{"formula": "perovskite SrTiO3:La,Ga (1 La_Sr + 1 Ga_Ti per 8 f.u.)", "case": "one special quasirandom structure, stress-free", "xc": "LDA", "remark": "not checked against measurements", "total energy relative to the perovskite end members (0.875 SrTiO3 + 0.125 LaGaO3) [meV per formula unit]": -2.5}